Simulation summary

r2SCAN+rVV10 predicts that the reaction Si-N + H2S → Si-SH + H-N of one molecule with one Si-N bond in amorphous Si3N4 (at one 1.78 Å bond picked for a low transition state, with the attacked Si bonded to 4 N, and the leaving N to 3 Si at angles of 108° and 112° to the bond) (remark: this method missed its lab check on reaction energies; a learned potential made the glass; other bonds change too; the molecule splits at another bond first; the attacked bond doesn't fully break) has a ΔGr (T = 25 °C, pi = 1 bar for every gas) of 3.07 eV, a ΔGr (T = 400 °C, pi = 1 bar for every gas) of 3.77 eV and a ΔGr (T = 900 °C, pi = 1 bar for every gas) of 4.67 eV.

r2SCAN+rVV10 gives the reaction Zr-O + HF → Zr-F + H-O of one molecule with one Zr-O bond in non-crystalline Zr2Al2O7 (at one 2.03 Å bond chosen for a low-lying TS, where the attacked Zr has 7 O neighbors and the leaving O has 1 Al and 2 Zr, at 104° and 129° to the bond) (remark: this method missed its lab check on reaction energies; a learned potential made the glass; other bonds change too; the search is unsure in glasses with a metal; the molecule falls apart with no barrier; the attacked bond doesn't fully break) a ΔGr (T = 25 °C, pi = 1 bar for every gas) of -0.34 eV, a ΔGr (T = 400 °C, pi = 1 bar for every gas) of 0.26 eV and a ΔGr (T = 900 °C, pi = 1 bar for every gas) of 1.05 eV.